Within PBEsol+DMFT, MoInF6 in Fm-3m is found to have a largest paramagnetic-state d-shell local moment at long times of 2.884 μ_B and a largest instantaneous d-electron local moment of 2.973 μ_B.
Cs3AgH4 in Imm2, #44 was studied in GGA-PBEsol, where its heat of formation equals -0.1 eV/atom.